Simulation summary

gaseous ScCp2Br, name: bromobis(cyclopentadienyl)scandium by ωB97M-V without VV10//ωB97X-D3(BJ) (remark: not checked against measurements) => mean static electronic polarizability 23.0 Å³